Simulation summary

* Si substituting for Hf in amorphous HfO2 sandwiched between Pt(111) electrodes, 3.2 Å from the electrode's outer plane at interface 1, in the amorphous HfO2, at a site bonded to 6 O, 9.9×10¹³ per cm²: r²SCAN (remark: one site in one model; another form of the defect shifts it differently; only its sign was checked against measurements) electron injection barrier shift (positive = EWF increase) 0.47 eV
* the reaction CH3C(CH2)CH3* → CH3C(CH2)CH2* + H* on Si-terminated Mo3Si(110): harmonic transition-state theory on RPBE//rev-vdW-DF2 common logarithm of the rate constant of the back reaction in s⁻¹ per site, at 300 °C and unit coverages 10.1, reactive sticking coefficient at 300 °C (log10) -11.5
* gas-phase ion-pair formation e⁻ + Ta(NEt)F3 → Ta(NEt)F2⁺ + F⁻ + e⁻: ωB97M-V//ωB97X-D3(BJ) (remark: not checked against measurements) thermodynamic threshold (T = 0 K) 11.11 eV
* gas-phase dissociation ZnMe(CH2tBu)⁺ → Zn(CH2tBu)⁺ + CH3: ωB97M-V//ωB97X-D3(BJ) (remark: not checked against measurements) energy of dissociation at 0 K 1.56 eV
* W(110) bearing 3.5 terrace Br per nm², etch step *WBr2 + *Br → WBr3(g) (the W is an adatom, and takes Br from the terrace), 1.13 nm² cell: transition-state theory on r²SCAN+rVV10 (remark: not checked against measurements; the products lie above the transition state) log10(k/s⁻¹) for barrier crossing at 25 °C -7.5, log10(k/s⁻¹) for barrier crossing at 250 °C 1.2, log10(k/s⁻¹) for barrier crossing at 600 °C 5.8
* monoclinic ZrO2 (P21/c), F on O's site next to N on O's site, charge 0, on the O site with 3 Zr at 2.05 to 2.16 Å and the O site with 4 Zr at 2.15 to 2.27 Å, atom: N with 4 Zr at 2.12 to 2.22 Å, 1 F at 2.55 Å and 3 O at 2.65 to 2.73 Å, part of the defect: r²SCAN ΔSCF (remark: such values missed their lab check) N 1s BE shift referenced to the nitrogen-on-oxygen defect with charge -1 0.32 eV, initial-state term of ΔE_B(N 1s) (reference: N on the O site, defect charge -1) 0.31 eV, final-state contribution to the N 1s core-level shift relative to N on the O site in charge state -1 0.01 eV
* gas-phase dissociative electron attachment e⁻ + cyclohexene → C6H9⁻ (SMILES [CH]1C=CCCC1) + H: r²SCAN-D4//ωB97X-D3(BJ) (remark: not checked against measurements) thermodynamic threshold (T = 0 K) 3.19 eV
* Ti at the Σ7 [0001] symmetric tilt grain boundary with (21-30) boundary plane in hcp Ru, 1.64 solute atoms per nm²: PBEsol (remark: the same calculation in r2SCAN missed its lab check) segregation energy at the most favorable segregation site, referenced to the lowest-energy bulk Ru site (negative means segregation is favorable) -1.03 eV
* pristine C54 TiSi2(001), C atom (in C6H7; bonded to 3 H and C) of reacted Pt(MeCp)Me3 (split into C3H9Pt (on Si and Ti) and C6H7 (on Ti)), coverage 0.64 per nm²: PBEsol ΔSCF on r²SCAN+rVV10 geometries (remark: not checked against measurements; the thin slab distorts; the surface is metastable, as it has a lower form; other products may be lower) core-level C 1s binding-energy shift (relative to C bonded to 3 H and C in gaseous Pt(MeCp)Me3, after adding the adsorbate-free surface's work function) -1.76 eV
* alpha-quartz SiO2, Os_Si center, charge +1, spin 1/2, about C2 symmetry, nucleus: O with 1 Si at 1.67 Å and 1 Os at 1.83 Å, 1.83 Å from the atom with the most spin, mean of 2 alike: HSE06 ¹⁷O HFC principal value A_ii (lowest in magnitude) 6.23 MHz, intermediate-magnitude principal value of the ¹⁷O hyperfine tensor 13.4 MHz, largest-magnitude principal value of the ¹⁷O hyperfine tensor -43.6 MHz, core-polarization contribution to the ¹⁷O isotropic hyperfine coupling constant 11.1 MHz
* tetragonal (P42/nmc) Hf0.5Zr0.5O2 with Ga on 12.5% of the cation sites and compensating vacancies on 3.12% of the O sites, stress-free, one quasi-random Hf14Zr14Ga4O62 cell: r²SCAN (remark: not checked against measurements; the tetragonal cell is distorted, and is tetragonal only on average) shortest lattice parameter of the pseudocubic cell 5.056 angstrom, second-longest pseudocubic lattice parameter 5.083 angstrom, length of the longest pseudocubic cell edge 5.162 angstrom
* fluorine incorporated in place of oxygen in an amorphous In-Zn-O network (In-to-Zn ratio of 1 to 5), at an O site originally bonded to Zn at 1.98 Å, Zn at 2.01 Å, In at 2.16 Å, In at 2.23 Å, Fermi level at the conduction band minimum, against ½F2 and ½O2: HSE06 (remark: a learned potential made the glass; not checked against measurements; one site in one model) defect formation energy, q = +1 -1.02 eV
* oxygen vacancy near the a-HfO2/a-InGaZn4O7 interface, 1.8 Å into the amorphous HfO2 from interface 1, total charge 0, reaction: the O vacancy + H2 → 2 H on its cations: r²SCAN+rVV10 + transition-state theory with a kT/h prefactor (remark: one path at one site in one model; may include a change elsewhere in the stack; not checked against measurements) base-10 logarithm of the reverse rate constant (s⁻¹) including zero-point energy at 125 °C -4.6, base-10 logarithm of the reverse rate constant (s⁻¹) including zero-point energy at 400 °C 2.8
* gas-phase dissociative electron attachment e⁻ + pyrimidine → C4H3N2⁻ (SMILES [c]1cncnc1) + H: B2GP-PLYP-D3(BJ)//ωB97X-D3(BJ) (remark: not checked against measurements) thermodynamic threshold (T = 0 K) 3.03 eV
* clean (100) surface of TiN, O atom (bonded to C; 6.2 Å above the adsorbate-free surface's top heavy atom) of intact adsorbed Mo(CO)6, coverage 0.86 per nm²: RPBE ΔSCF on r²SCAN+rVV10 geometries (remark: its lab check passed, but had no case like this; a charge-transfer final state, so the main line may lie higher) O 1s BE (vs. E_F, one-point calibration to experiment) 533.12 eV
* gas-phase reaction Hhfac → CF3C(OH)CHCO + CF3, Hhfac: hexafluoroacetylacetone (enol), hfac: hexafluoroacetylacetonate: RPBE//PBE0-D3(BJ) (remark: not checked against measurements) 298 K enthalpy of reaction 309.5 kJ mol⁻¹